Simulation summary

| compound | system | functional | remark | result |
|---|---|---|---|---|
| hydroxylated α-cristobalite SiO2(101) (single silanols, 4.9 OH/nm²) | reaction In-O-H* + GaMe3 → In-O-GaMe2* + CH4 (next cycle's ligand exchange; following O-H* + InMe3 → O-InMe2* + CH4 and then O-InMe2* + H2O → O-InMe(OH)* + CH4 and then O-InMe(OH)* + H2O → O-In(OH)2* + CH4; the grafted In is bonded to one O and one OH of the surface), 1.63 nm² supercell | HSE06-D3(BJ)//r2SCAN+rVV10 with a ωB97M-V cluster correction | not checked against measurements; the starting surface has a lower form | ΔE_ads of the pre-reaction complex (negative when bound) -0.99 eV; reaction energy from separated reactants to separated products -1.28 eV; energy change on going from infinitely separated reactants to surface-bound products, before any desorb -1.48 eV; volatile by-product desorption energy 0.20 eV |
| β-Si3N4(0001) terminated with 6.0 NH2 and 6.0 NH groups per nm² | reaction N-H* + Zr(OMe)4 → N-Zr(OMe)3* + MeOH (first ligand exchange), 1.50 nm² supercell | HSE06-D3(BJ)//r2SCAN+rVV10 | not checked against measurements | ΔE_ads of the pre-reaction complex (negative when bound) -1.20 eV; reaction energy from separated reactants to separated products 0.08 eV; energy of the separated products relative to the separated reactants for the best site identified -0.50 eV; energy change on going from infinitely separated reactants to surface-bound products, before any desorb -0.77 eV; volatile by-product desorption energy 0.85 eV |